Simulation summary

Compound & Space group & System & Theory & Result \\
\hline
Pb2O3 & - & (001) film, about 9 Å thick & HISS & ionization potential 6.0 eV \\
Ir$_{3}$Y$_{2}$LaMg$_{3}$ & Amm2, no. 38 & (010) face, film thickness 18.8 Å & vdW-DF-C09 & density of states within about 0.2 eV of the Fermi energy 0.461 states/eV per atom \\
Sc$_{5}$Sb$_{2}$As$_{2}$S & Imm2, no. 44 & - & DFT-r2SCAN & volume 22 Å^3/atom \\
Pt$_{2}$FeW & P4/mmm, no. 123 & - & DFT-PBEsol & density of states within about 0.4 eV of the Fermi energy 0.692 states/eV per atom; spin polarization P close to the Fermi level -30.03 %; maximum local spin moment 2.963 Bohr magnetons \\
BiSn$_{2}$SbSe$_{5}$ & Cm, no. 8 & (010) face, film thickness 5.8 Å & DFT-r2SCAN & calculated smallest direct gap 1.383 eV \\
B$_{3}$N$_{2}$As & I-4m2, no. 119 & (100) face, film thickness 4.2 Å & DFT-r2SCAN & work function φ 4.8 eV \\
CuPt$_{2}$Co & R3m, no. 160 & (11-20) face, film thickness 5.3 Å & PET-OMat-S (machine-learned potential) & E$_{surf}$ 2.0 J/m2 \\
TiSn4Se10 & P-3m1 & - & optB88-vdW & calculated energy separation between the highest filled and lowest empty states 0.113 eV \\
MnIrCoAl & F-43m & (110) surface, 6.2 Å film & DFT-PBEsol & magnetic moment per atom 1.0 μB/atom \\
Au$_{3}$Na$_{2}$KAsP & R3m, no. 160 & - & DFT-PBEsol & formation energy from the elements -0.4 eV per atom \\
HgCd$_{3}$SeTe$_{3}$ & P3m1, no. 156 & Sb-on-Te substitution (Sb$_\text{Te}$) (next to 4 Cd), 1 out of 12 & DFT-HSE06 & calculated max. energy gap near E$_{F}$ 0.511 eV; calculated energy separation between the highest filled and lowest empty states 0.000 eV \\
CoTl2GeO6 & R3 & Pb substituting for Ge, 1 in 4 & DFT-HSE06 & total magnetic moment per cell 12 Bohr magnetons; maximum local spin moment 2.725 Bohr magnetons \\
Fe$_{10}$PtMn & P1, no. 1 & - & DFT (LDA) & magnetic moment per atom 0.0 μB/atom \\
Al$_{4}$Ir$_{3}$ & R-3m, no. 166 & neutral Al-on-Ir antisite (Al$_\text{Ir}$) (11-fold site), 28-atom host supercell & DFT-PBEsol & density of states within about 0.4 eV of the Fermi energy 0.287 states/eV per atom \\
Ti$_{4}$CSb$_{2}$ & - & slab cut parallel to the (001) plane, film thickness ~14 Å, plane indexed on the ordered lattice, V replacing the outermost Ti atoms & DFT-r2SCAN & density of states within about 0.2 eV of the Fermi energy 0.666 states/eV per atom; spin polarization P close to the Fermi level -4.10 %; maximum local spin moment 2.040 Bohr magnetons \\
epsilon-InSe & - & Mn-on-In substitution (Mn$_\text{In}$) (site 1 of 2), 1 out of 16 & r2SCAN+rVV10 & substitution energy E$_{sub}$ 0.5 eV \\